Simulation summary

* adsorbed Ir cluster of 2 atoms on alpha-cristobalite SiO$_2$ (101) having 4.9 NH$_2$ sites per nm², lowest-energy geometry found, no chemical reaction with the support: GGA-PBEsol (remark: the same calculation in r2SCAN+rVV10 missed its lab check; may include a change of the surface itself; rests on an intact structure that is metastable against reacting with the surface; the surface is metastable, as it has a lower form) energy per atom to break the cluster up completely into isolated adatoms on the surface 0.40 eV, reaction energy for cluster(N) → cluster(N−1) + isolated adatom, all adsorbed 0.79 eV, formation energy per atom with respect to bulk metal 4.18 eV, E$_b$/n relative to isolated gas-phase atoms (positive = bound) 4.20 eV
* a 4-atom W cluster on monolayer h-BN, lowest form found, unreacted with the surface: GGA-PBEsol (remark: the same calculation in r2SCAN+rVV10 missed its lab check) energy per atom to break the cluster up completely into isolated adatoms on the surface 4.30 eV, reaction energy for cluster(N) → cluster(N−1) + isolated adatom, all adsorbed 5.41 eV, formation energy per atom with respect to bulk metal 4.52 eV, E$_b$/n relative to isolated gas-phase atoms (positive = bound) 4.62 eV, fragmentation energy into adsorbed clusters of 2 and 2 atoms 6.17 eV
* cluster of 4 Co atoms on Cu(100), lowest-energy geometry found, no chemical reaction with the support: r2SCAN+rVV10 (remark: this method missed its lab check) energy per atom to break the cluster up completely into isolated adatoms on the surface 0.45 eV, reaction energy for cluster(N) → cluster(N−1) + isolated adatom, all adsorbed 0.79 eV, E$_b$/n relative to isolated gas-phase atoms (positive = bound) 3.85 eV, fragmentation energy into adsorbed clusters of 2 and 2 atoms 0.92 eV
* Pd_3 cluster on 1L-MoS$_2$, lowest-energy geometry found, no chemical reaction with the support: GGA-PBEsol (remark: the same calculation in r2SCAN+rVV10 missed its lab check) energy per atom to break the cluster up completely into isolated adatoms on the surface 0.16 eV, reaction energy for cluster(N) → cluster(N−1) + isolated adatom, all adsorbed 0.36 eV, formation energy per atom with respect to bulk metal 1.50 eV, E$_b$/n relative to isolated gas-phase atoms (positive = bound) 2.95 eV